Computed values

## Ba2UMnS5O in I4mm
r2SCAN results
remark: doubtful: the cell and its end members may not have kept one structure
energy of mixing from Ba2UMnO6 and Ba2UMnS6 in the Fm-3m structure: -8.334 meV/atom